{"compound": "bare Al(111) slab", "system": "surface Al atom (bonded to 6 Al, and to N of the adsorbate; 0.7 Å above the adsorbate-free surface's top heavy atom) beside intact adsorbed SiMe2(NMe2)2, coverage 0.91 per nm²", "method": "RPBE ΔSCF on r2SCAN+rVV10 geometries", "remark": "its lab check passed, but had no case like this", "binding energy of the Al 2p3/2 photoemission line (zero at the Fermi level, calibrated using one measured line) [eV]": 73.15, "binding energy offset of the aluminum 2p3/2 photoemission peak from the substrate's own peak [eV]": 0.51}
{"compound": "bare α-Al2O3(0001)", "system": "Al atom (bonded to C and 2 Cl, and to 3 O of the surface) of intact adsorbed AlMeCl2, coverage 0.73 per nm²", "method": "r2SCAN ΔSCF on r2SCAN+rVV10 geometries", "remark": "its lab check passed, but had no case like this; its calibration, in a metal, may not carry over", "Al 2p3/2 BE (vs. E_vac of the adsorbate-free surface, one-point calibration to experiment) [eV]": 80.34}
{"compound": "AlN(10-10) (clean surface)", "system": "surface Al atom (bonded to 3 N, and to F of the adsorbate; 0.1 Å above the adsorbate-free surface's top heavy atom; one of 2 alike) beside intact adsorbed BF3, coverage 1.08 per nm²", "method": "PBEsol ΔSCF on r2SCAN+rVV10 geometries", "remark": "its lab check passed, but had no case like this; its calibration, in a metal, may not carry over; at best metastable, as a reacted form is lower; a bond of the surface opens", "Al 2p3/2 BE (vs. E_vac of the adsorbate-free surface, one-point calibration to experiment) [eV]": 78.18}